Calculated properties

In1 O3 Sc1 (P63/mmc, #194)
functional: SevenNet-0 (machine-learned potential)
lowest Γ-point phonon frequency excluding acoustic modes (imaginary reported as negative): 66.92 cm⁻¹

zinc-blende CdS (F-43m), +1.5% uniaxial strain along [111]
functional: PET-OMat-S (machine-learned potential)
lowest Γ-point phonon frequency excluding acoustic modes (imaginary reported as negative): 212.7 cm⁻¹